Computed values

At the r2SCAN+rVV10 level, Cs4Rb3KH8 [R-3m] shows a ΔHf of -0.28 eV/atom.

At the r2SCAN level, LiLa2Al3 [R-3m, rhombohedral] shows a ΔHf of -0.42 eV/atom.

At the r2SCAN level, K2Si4O9 [P-1, triclinic] shows a ΔHf of -2.86 eV/atom. As measured, it has a formation enthalpy of -4315.8 kJ/mol (triclinic, 298 K).

According to r2SCAN, HfTaNb2 [Fm-3m, cubic] has a ΔHf of 0.08 eV/atom.

At the r2SCAN level, CrNi4Zn3 [P4/mmm] shows a ΔHf of -0.18 eV/atom.

At the r2SCAN level, TiNi3Zn2 [P4/mmm, tetragonal] shows a ΔHf of -0.30 eV/atom.

According to r2SCAN, MoPdP2 [P63/mmc, hexagonal] has a ΔHf of -0.53 eV/atom.

According to r2SCAN+rVV10, Y5GeSe5 [C2/m, monoclinic] has a ΔHf of -2.02 eV/atom.

At the r2SCAN+rVV10 level, C30H38N6O4 [P-1, triclinic] shows a ΔHf of -0.18 eV/atom.

At the r2SCAN+rVV10 level, FrP5 [Pmc21, orthorhombic] shows a ΔHf of -0.30 eV/atom.

At the r2SCAN+U level, LiSrFeF6 [P21/c, monoclinic] shows a ΔHf of -3.31 eV/atom.

According to r2SCAN, Rb3Bi(AsO4)2 [P-3m1, trigonal] has a ΔHf of -1.69 eV/atom.